Computed values

[PBEsol] Sr2TiIrO6 (P4/mmm): lowest optical phonon at the zone centre (negative if imaginary) = -64.86 cm⁻¹
[PBEsol+D3(BJ)] Ga2SeS (R3m): lowest optical phonon at the zone centre (negative if imaginary) = 64.80 cm⁻¹
[MACE-MPA-0 (machine-learned potential)] Co3Ag (Pmmm): lowest optical phonon at the zone centre (negative if imaginary) = 108.4 cm⁻¹
[AM05] rutile TiO2 (P42/mnm): lowest optical phonon at the zone centre (negative if imaginary) = -53.72 cm⁻¹
[PET-OMat-S (machine-learned potential)] Cu12Sn3Sb (Pmm2): lowest optical phonon at the zone centre (negative if imaginary) = 69.38 cm⁻¹
[PBEsol] BaSe3 (P-421m), uniaxially strained by +3% along [100], zero transverse strain: lowest optical phonon at the zone centre (negative if imaginary) = 53.83 cm⁻¹
[PET-MAD-S 1.6+D3(BJ) (machine-learned potential)] alpha-HgS, -1.5% biaxial strain parallel to (10-10): lowest optical phonon at the zone centre (negative if imaginary) = 39.79 cm⁻¹
[SevenNet-l3i5+D3(BJ) (machine-learned potential)] SnSiO4 (Cmmm), in the GeSiO4 lattice: lowest optical phonon at the zone centre (negative if imaginary) = -135.8 cm⁻¹
[PBE+D3] In2PAs (P-4m2), +2.4% (001) biaxial strain, out-of-plane dimension fixed: lowest optical phonon at the zone centre (negative if imaginary) = 72.19 cm⁻¹
[PBE] rock-salt SrTe (Fm-3m), +1.6% biaxial strain in the (001) plane, other dimensions held: lowest optical phonon at the zone centre (negative if imaginary) = 108.1 cm⁻¹
[r2SCAN] TaS2, two-dimensional crystal, biaxial strain ε∥ = +2.4%: lowest optical phonon at the zone centre (negative if imaginary) = 209.0 cm⁻¹
[PET-OMat-S (machine-learned potential)] TaTiSi2 (Pmc21): lowest optical phonon at the zone centre (negative if imaginary) = 116.0 cm⁻¹
[PBEsol] RbSnF3 (Pm-3m) (remark: doubtful): lowest optical phonon at the zone centre (negative if imaginary) = -187.5 cm⁻¹, mean electronic relative permittivity = 3.977, long-wavelength refractive index (mean over directions) = 1.994
[LDA] wurtzite InSb, uniaxially strained by +1.5% along [1-100], zero transverse strain: lowest optical phonon at the zone centre (negative if imaginary) = 29.38 cm⁻¹
[MACE-MPA-0 (machine-learned potential)] Ag3In4 (I4/mmm): lowest optical phonon at the zone centre (negative if imaginary) = 15.02 cm⁻¹
[MACE-MPA-0 (machine-learned potential)] InSbSTe2, two-dimensional crystal, in the BiSbSTe2 lattice: lowest optical phonon at the zone centre (negative if imaginary) = 16.91 cm⁻¹
[PBEsol] ZnSnO3 (R32), at 7.5 GPa: lowest optical phonon at the zone centre (negative if imaginary) = 112.8 cm⁻¹, mean electronic relative permittivity = 4.707, long-wavelength refractive index (mean over directions) = 2.170
[PBE] PtCu (P4/mmm), at 6 GPa: lowest optical phonon at the zone centre (negative if imaginary) = 155.1 cm⁻¹
[LDA] SbI3, sheet, -0.8% biaxial strain in its plane: lowest optical phonon at the zone centre (negative if imaginary) = 29.92 cm⁻¹
[PBEsol] InNbC2 (P63mc): lowest optical phonon at the zone centre (negative if imaginary) = 53.84 cm⁻¹
[r2SCAN+rVV10] beta-Bi2Pd: lowest optical phonon at the zone centre (negative if imaginary) = 38.09 cm⁻¹
[PBEsol] GaInO3 (R3m): lowest optical phonon at the zone centre (negative if imaginary) = 88.11 cm⁻¹
[r2SCAN] Hf2Ag (I4/mmm), +3% biaxial strain parallel to (001) (remark: doubtful: differences from other cells or methods may come from unequal k-meshes, smearings or other settings): lowest optical phonon at the zone centre (negative if imaginary) = 105.1 cm⁻¹
[SevenNet-l3i5 (machine-learned potential)] ZnSiO3 (Pmn21): lowest optical phonon at the zone centre (negative if imaginary) = -53.94 cm⁻¹